First-principles data

[DFT (PBE)] trigonal MgB₂C₂ (space group P3̄m1, No. 164): shear modulus = 172 GPa, modulus of elasticity = 409 GPa
[DFT (PBE)] cubic Sc₃SiN (space group Pm3̄m, No. 221): shear modulus = 84 GPa, modulus of elasticity = 204 GPa
[DFT (r2SCAN)] NbMoFeB2 (space group Cmmm): shear modulus = 181 GPa, modulus of elasticity = 445 GPa
[DFT (r2SCAN)] ScHfW6N2 (space group P4mm): shear modulus = 133 GPa, modulus of elasticity = 344 GPa
[DFT (r2SCAN)] cubic Na3Sb (space group Fm-3m): shear modulus = 13.5 GPa, modulus of elasticity = 34 GPa
[DFT (r2SCAN)] tetragonal Ru₂SmSi₂ (space group I4/mmm, No. 139): shear modulus = 88 GPa, modulus of elasticity = 221 GPa
[DFT (r2SCAN)] orthorhombic Re₅WB₂ (space group Amm2, No. 38): shear modulus = 179 GPa, modulus of elasticity = 465 GPa
[DFT (r2SCAN)] UGa2Al (space group P4/mmm): shear modulus = 66.1 GPa, modulus of elasticity = 160 GPa
[r2SCAN+rVV10] TiAsSe (space group Immm): shear modulus = 76 GPa, modulus of elasticity = 185 GPa
[DFT (r2SCAN)] Y2CH2 (space group P-3m1): shear modulus = 71 GPa, modulus of elasticity = 171 GPa
[DFT (r2SCAN)] rhombohedral GdNaS₂ (space group R3̄m, No. 166): shear modulus = 32 GPa, modulus of elasticity = 78 GPa
[r2SCAN+rVV10] β-ZrNCl: shear modulus = 26.6 GPa, modulus of elasticity = 68.7 GPa